compound	space group	system	theory	mean surface excess energy per unit area [J m⁻²]	mean tensile surface stress τ (in-plane average) [N/m]
Y<sub>5</sub>Mg<sub>4</sub>Al	P4/mmm	(100) surface, outermost layer Mg<sub>4</sub>Al, subsurface 5 Y and, on the other side, outermost layer 5 Y, subsurface Mg<sub>4</sub>Al	r2SCAN	1.11	1.3
ScRhTe	F-43m	(111) surface, outermost layer Te, subsurface Rh and, on the other side, outermost layer Sc, subsurface Rh	r2SCAN	1.42	0.9
V<sub>9</sub>Te<sub>8</sub>	P1	(100) surface, outermost layer 2 Te, subsurface V	r2SCAN	0.27	0.4
BaAg<sub>2</sub>Ge<sub>2</sub>	I4/mmm	(101) surface, outermost layer Ag, subsurface Ge and, on the other side, outermost layer Ba, subsurface Ag	r2SCAN	0.86	0.8
cubic Laves phase SrAl<sub>2</sub>	-	(111) surface, outermost layer Al, subsurface Sr and, on the other side, outermost layer Sr, subsurface 3 Al	r2SCAN	0.85	1.1
SrAg5	P6/mmm	(10-10) surface, ending in Ag over 2 Ag and, on the other side, ending in SrAg over Ag	r2SCAN	0.81	0.8
LaPdIn<sub>2</sub>	Cmcm	(001) surface, outermost layer a half-occupied layer of In, subsurface In and, on the other side, outermost layer a half-occupied layer of In, subsurface LaPd	r2SCAN	1.06	1.5
LaMnIrSi<sub>2</sub>	I-4m2	(001) surface, outermost layer La, subsurface Si and, on the other side, outermost layer Si, subsurface MnIr	r2SCAN	1.61	1.1
V<sub>6</sub>MoMn	P4/mmm	(101) surface, outermost layer 2 V, subsurface 2 V and MoMn and, on the other side, outermost layer 2 V, subsurface MoMn	r2SCAN	2.68	1.1
Ru2PdGa3	Cmmm	(110) surface, ending in Pd over Ga and, on the other side, ending in Ga over Ru, Ga and Ru	r2SCAN	1.84	2.0
TiRuGe	Ima2	(110) surface, outermost layer Ru, subsurface Ti and, on the other side, outermost layer Ti, subsurface RuGe	r2SCAN	2.08	-0.9
Hg₂SnSiP₄(110)	I4̄, No. 82	outermost layer HgSiP₂, subsurface P and, on the other side, outermost layer P, subsurface HgSn	r2SCAN	0.65	0.7
MgTi<sub>3</sub>V<sub>5</sub>O<sub>16</sub>	P1	(100) surface, outermost layer a half-occupied layer of O, subsurface O and, on the other side, outermost layer a half-occupied layer of O, subsurface O and TiVO	r2SCAN	0.95	0.6
CaAlSiH	P3m1	(10-11) surface, ending in H over Al and, on the other side, ending in Si over Ca	r2SCAN	1.25	0.3
Sr2PtCuP2	P-6m2	(0001) surface, ending in half a plane of Sr over CuP and, on the other side, ending in half a plane of Sr over PtP	r2SCAN	1.24	0.4
Ca<sub>4</sub>Fe<sub>9</sub>O<sub>17</sub>	C2	(110) surface, outermost layer 2 O, subsurface Fe, FeO<sub>3</sub>, Ca, 2 Fe and O and, on the other side, outermost layer 2 O, subsurface Fe	r2SCAN	1.16	0.6